DFT results

formula & symmetry & system & functional & remark & result \\
\hline
Cu4MnCl6F & F-43m & - & r2SCAN+U & - & B$_{0}$ 45 GPa \\
Ra$_{3}$Tc$_{2}$O$_{8}$ & R$\bar{3}$m & - & r2SCAN shifted to the HSE06 gap & - & photon energy at which the direct absorption coefficient reaches 1 μm⁻¹ 2.86 eV; calculated onset–gap separation (E$_{onset}$ − E$_{gap}$) 0.12 eV; photon energy at which the direct absorption coefficient reaches 10 μm⁻¹ 3.05 eV; absorption coefficient at 589 nm from direct transitions 0.00 per μm; ideal solar cell efficiency for a 0.5 μm thick absorber with direct absorption only 6.0 % \\
IrPt$_{3}$ & P4/nmm & - & r2SCAN meta-GGA & metallic, and in good metals electrons carry most of the heat & Pugh's ductility index (B/G) 3.40; v$_{l}$ 4.37 km/s; S-wave velocity V$_{S}$ 2.01 km/s; Debye sound velocity v$_{D}$ 2.26 km/s; Debye temperature 273 K; κ$_{ph}$,min 0.77 W m-1 K-1 \\
Zr3O & R-3c & - & r2SCAN meta-GGA & - & V$_{zz}$(Zr) -3.71 ×10²¹ V/m²; zirconium electric field gradient (EFG) asymmetry parameter 0.63; modulus of the zirconium nuclear quadrupole coupling e²Qq/h 15.8 MHz; highest ν$_{NQR}$(Zr) 4.44 MHz; V$_{zz}$(O) -0.24 ×10²¹ V/m²; oxygen electric field gradient (EFG) asymmetry parameter 0.00 \\
SrGa$_{2}$As$_{2}$ & P2/m & - & r2SCAN+SOC & - & valence-band spin splitting 0.00 meV; valence-band spin-splitting constant 0.00 eV Å; spin splitting Δ$_{CB}$ 0.00 meV; conduction-band spin-splitting coefficient α 0.00 eV Å \\
Sr$_{2}$Ru$_{2}$Rh$_{3}$B$_{4}$ & Fmmm & - & r2SCAN meta-GGA & - & hyperbolic window width 0.00 eV; average imaginary part of the interband relative permittivity (800–2500 nm) 25 \\
Ti$_{5}$Rh$_{6}$Cu & Immm & - & r2SCAN meta-GGA & - & intensity reflection coefficient at 450 nm 55 %; intensity reflection coefficient at 550 nm 50 %; intensity reflection coefficient at 633 nm 51 %; intensity reflection coefficient at 650 nm 52 % \\
C$_{6}$H$_{8}$N$_{2}$O$_{2}$ & P2$_{1}$/c & - & r2SCAN+rVV10 & - & average QTAIM charge of C 0.30 e; average QTAIM charge of H 0.10 e; average QTAIM charge of O -0.61 e; average QTAIM charge of N -0.67 e \\
LaZn$_{3}$Ge$_{2}$ & C2/m & - & r2SCAN meta-GGA & - & Re(ε) at 633 nm -0.23; absorptive part ε$_{2}$ of the complex permittivity for 633 nm light 25 \\
CuTi$_{3}$Sn$_{2}$(PO$_{4}$)$_{6}$ & P1 & - & r2SCAN+U & - & formation energy per atom -2.52 eV atom⁻¹ \\
PtAu4Zn5 & P4/mmm & - & r2SCAN meta-GGA & - & density of states at the Fermi energy including spin-orbit interaction 0.27 per eV per atom \\
BiCuO$_{2}$ & C2/m & - & r2SCAN meta-GGA & - & electron effective mass for density of states calculations 0.40 m0; CB effective density of states at 300 K 6.4e+18 cm^-3; E$_{CB2}$ − E$_{CB1}$ 1.23 eV; m$_{h}$* 3.0 m0; effective hole mass for density of states calculations 8.6 m0; effective density of states in the valence band at 300 K 6.4e+20 cm^-3 \\
La$_{6}$NiAl$_{2}$ & P$\bar{6}$2m & - & r2SCAN meta-GGA & - & number of electrons in occupied 3p states per Al atom 2.0; Al 3p-band center vs. E$_{F}$ (occupied states) -1.25 eV \\
CaAu$_{4}$Ga$_{2}$ & I4/mmm & - & r2SCAN meta-GGA & - & CIELAB lightness L* 89; a* (CIELAB colour) -2; color parameter b* 6; chroma C* 6 \\
Hf$_{2}$Rh$_{6}$B & Fm$\bar{3}$m & - & r2SCAN meta-GGA & - & number of electrons in occupied 5d states per Hf atom 2.8; Hf 5d-band center vs. E$_{F}$ (occupied states) -3.02 eV; number of electrons in occupied 4d states per Rh atom 8.2; Rh 4d-band center vs. E$_{F}$ (occupied states) -2.96 eV; number of electrons in occupied 2p states per B atom 2.4; B 2p-band center vs. E$_{F}$ (occupied states) -5.07 eV \\
CaPb$_{2}$As$_{2}$O$_{6}$ & C2/m & - & r2SCAN meta-GGA & - & minimum As–O interatomic distance 1.71 angstrom; minimum Ca–O interatomic distance 2.36 angstrom; minimum Pb–O interatomic distance 2.42 angstrom \\
Mn$_{4}$Co$_{4}$GeSi$_{3}$ & Pm & - & r2SCAN meta-GGA & - & Mn 3d PDOS at E$_{F}$ (states/eV/Mn atom) 0.15; Co 3d PDOS at E$_{F}$ (states/eV/Co atom) 0.19; Ge 4s PDOS at E$_{F}$ (states/eV/Ge atom) 0.018; Ge 4p PDOS at E$_{F}$ (states/eV/Ge atom) 0.13; Si 3p PDOS at E$_{F}$ (states/eV/Si atom) 0.12 \\
CaAlC & R$\bar{3}$m & - & r2SCAN+rVV10 & - & formation energy per atom -0.24 eV atom⁻¹ \\
Sc$_{2}$SnC & R$\bar{3}$m & - & r2SCAN meta-GGA & - & elastic stiffness constant C$_{11}$ 200 GPa; elastic stiffness constant C$_{12}$ 62.0 GPa; elastic stiffness constant C$_{13}$ 42.8 GPa; elastic stiffness constant C$_{33}$ 201 GPa; elastic stiffness constant C$_{44}$ 55.7 GPa; elastic stiffness constant C$_{14}$ 7.3 GPa \\
kanonaite (MnAlSiO$_{5}$) & - & - & r2SCAN+U & - & ⟨V$_{Bader}$⟩(Mn) 7.9 Å^3; ⟨V$_{Bader}$⟩(Al) 3.5 Å^3; ⟨V$_{Bader}$⟩(Si) 2.8 Å^3; ⟨V$_{Bader}$⟩(O) 14.9 Å^3 \\
Hf$_{2}$VRu$_{5}$B$_{2}$ & P4/mbm & ruthenium-99 Mössbauer spectra & r2SCAN meta-GGA & - & mean isomer shift δ with respect to metallic ruthenium -0.11 mm/s \\
Zr3Ag & Pm-3n & - & r2SCAN meta-GGA & - & absorptive part of the interband relative permittivity at 0.5 eV 57; absorptive part of the interband relative permittivity at 0.75 eV 48; absorptive part of the interband relative permittivity at 1 eV 48; absorptive part of the interband relative permittivity at 1.25 eV 42; absorptive part of the interband relative permittivity at 1.5 eV 49; absorptive part of the interband relative permittivity at 2 eV 22 \\
ScZr$_{3}$C$_{2}$S$_{2}$ & P3m1 & - & r2SCAN meta-GGA & - & Re(ε) at 633 nm 4.3; absorptive part ε$_{2}$ of the complex permittivity for 633 nm light 8.9 \\
TlGe2VBr8 & P-3 & - & HSE06 hybrid DFT & - & calculated minimum direct band gap 2.19 eV; calculated band gap with SOC 2.15 eV \\